Cd_i in elemental silicon-I (total magnetic moment 1 μB for q = +1 and 0 μB for q = 0, metastable configuration at q = 0) was studied in DD-r2SCAN (remark: one charge is never the lowest (negative U); such values missed their lab check), where its luminescence band width at 0 K for capture of an electron by the defect with charge +1 equals 0.04 eV and its emission linewidth at 0 K for hole capture by the 0 charge state equals 0.04 eV.
C at the Σ = 9 (221)[1-10] symmetric tilt grain boundary in fcc Cu (interstitial segregant, 2.61 atoms/nm² of boundary) was studied in r2SCAN, where its nearest-neighbor C-Cu distance (shortest) equals 2.00 Å, its Bader charge on the carbon solute equals -1.01 e and its dilation normal to the GB plane relative to the clean GB equals 0.10 Å.